Computed values

Crystal & Space group & Theory & Average volume per atom [Å³ per atom] \\
\hline
CoW2 intermetallic & #225 & PET-OMat-S (machine-learned potential) & 15.9 \\